Calculated properties

Compound & Theory & Electron barrier from the lower sheet into the upper [eV] \\
\hline
2D heterostructure HfNI/WTeS & r²SCAN+rVV10 with HSE06 band edges & 0.501 \\
2D heterostructure GaS/ZrSSe & r²SCAN+rVV10 with HSE06 band edges & 1.406 \\
2D heterostructure PdS$_{2}$/HfS$_{2}$ & r²SCAN+rVV10 with HSE06 band edges & 0.844 \\
2D heterostructure ZrNCl/phosphorene & r²SCAN+rVV10 with HSE06 band edges & -0.699 \\
MoSeTe on Mo0.5W0.5Te2 & r²SCAN+rVV10 with HSE06 band edges & 0.205 \\
Mo0.5W0.5Te2 on MoTeS & r²SCAN+rVV10 with HSE06 band edges & 0.962 \\
Mo0.5W0.5Se2 on WSSe & r²SCAN+rVV10 with HSE06 band edges & -0.339 \\
2D heterostructure HfNI/MoSeS & r²SCAN+rVV10 with HSE06 band edges & 0.473 \\
GaS on SbI3 & r²SCAN+rVV10 with HSE06 band edges & 0.510 \\
2D heterostructure PtTeS/WTeS & r²SCAN+rVV10 with HSE06 band edges & -0.768 \\
2D heterostructure In2Se3-oct/HfNCl & r²SCAN+rVV10 with HSE06 band edges & -1.292 \\
2D heterostructure SnS$_{2}$/GeI$_{2}$ & r²SCAN+rVV10 with HSE06 band edges & -1.302 \\
HfS2 on ZrS2 & r²SCAN+rVV10 with HSE06 band edges & 0.135 \\
In2Se3-tet on ZrNI & r²SCAN+rVV10 with HSE06 band edges & 0.241 \\
2D heterostructure PtSeS/PdSe$_{2}$ & r²SCAN+rVV10 with HSE06 band edges & -0.726 \\
2D heterostructure PtTeS/ZrS$_{2}$ & r²SCAN+rVV10 with HSE06 band edges & -0.257 \\